Calculated properties

YGaHf2Se6 (space group No. 162)
functional: r²SCAN+rVV10
formation energy: -1.45 eV/atom

Cr2TeSe (space group No. 123)
functional: DFT (r2SCAN)
formation energy: -0.47 eV/atom

CaAl2GeO6 (space group No. 5)
functional: DFT (r2SCAN)
formation energy: -2.91 eV/atom

Au6In3Pb (space group P-3m1)
functional: DFT (r2SCAN)
formation energy: -0.17 eV/atom

Pd6SiTe2 (space group No. 189)
functional: DFT (r2SCAN)
formation energy: -0.43 eV/atom

CsRb2KF4 (space group No. 123)
functional: BEEF-vdW
formation energy: -2.79 eV/atom

NdIrSi (space group No. 109)
functional: DFT (r2SCAN)
formation energy: -1.03 eV/atom

rhombohedral CsGeCl3 (space group No. 160)
functional: r²SCAN+rVV10
formation energy: -1.60 eV/atom

NbGeB (space group No. 63)
functional: r²SCAN+rVV10
formation energy: -0.47 eV/atom

c-Zr3N4 (space group No. 220)
functional: r²SCAN+rVV10
formation energy: -1.84 eV/atom

Ga2Al3Ge3Te4 (space group Pmn21)
functional: optB86b-vdW
formation energy: -0.23 eV/atom

BiCd2InO6 (space group R3)
functional: DFT (r2SCAN)
formation energy: -1.32 eV/atom

CaLaGe3 (space group No. 63)
functional: DFT (r2SCAN)
formation energy: -0.75 eV/atom

InSb2O4Cl (space group P4/mmm)
functional: DFT (r2SCAN)
formation energy: -1.50 eV/atom

ScPdSb (space group No. 129)
functional: r²SCAN+rVV10
formation energy: -1.01 eV/atom

Th3Cu4Sn4 (space group Immm)
functional: DFT (r2SCAN)
formation energy: -0.43 eV/atom

Pt5GaP (space group No. 123)
functional: DFT (r2SCAN)
formation energy: -0.50 eV/atom

TlLaOF2 (space group No. 129)
functional: vdW-DF-cx
formation energy: -3.00 eV/atom

Nb3NiSi3 (space group No. 71)
functional: DFT (r2SCAN)
formation energy: -0.70 eV/atom

SrPb(BO3)2 (space group No. 148)
functional: r²SCAN+rVV10
formation energy: -2.38 eV/atom

LiZnVS4 (space group No. 82)
functional: r²SCAN+rVV10
formation energy: -0.95 eV/atom

Dy2Tm3Pd2Tl (space group No. 121)
functional: DFT (r2SCAN)
formation energy: -0.65 eV/atom

KLuSnO4 (space group No. 59)
functional: r²SCAN+rVV10
formation energy: -2.55 eV/atom

CsLa2Bi (space group I4/mmm), no spin
functional: DFT-PBE
formation energy: -0.44 eV/atom